We ran r2SCAN+rVV10 on magnesium-doped ZrO2 in the polar Pca2_1 phase, Mg on 3.12% of cation sites with compensating V_O on 1.56% of O sites (film constrained in plane to the (111) net of the polar phase, biaxially strained by +2%, own lowest-energy orientation, alloy modeled by one Zr31MgO63 SQS) and found that its Q_Bader(Mg), mean is 1.77 e, its Q_Bader(Zr), mean is 2.69 e and its Q_Bader(O), mean is -1.35 e.
We ran r2SCAN+rVV10 on polar orthorhombic (Pca21) HfO2 with Mg on 3.12% of the cation sites and compensating vacancies on 1.56% of the O sites (clamped to the polar phase's (001) plane at -1% biaxial strain, in its own lowest orientation, one quasi-random Hf31MgO63 cell) and found that its Q_Bader(Mg), mean is 1.77 e, its Q_Bader(Hf), mean is 2.73 e and its Q_Bader(O), mean is -1.37 e.
When tetragonal P42/nmc Hf0.5Zr0.5O2 with Mg substituting 3.12% of the cation sites and charge-compensating vacancies on 1.56% of the O sites (film constrained in plane to the (001) net of the polar phase, biaxially strained by -1%, own lowest-energy orientation, alloy modeled by one Zr16Hf15MgO63 SQS) is calculated with r2SCAN+rVV10, the Q_Bader(Mg), mean is 1.77 e, the Q_Bader(Hf), mean is 2.73 e, the Q_Bader(Zr), mean is 2.69 e and the Q_Bader(O), mean is -1.36 e.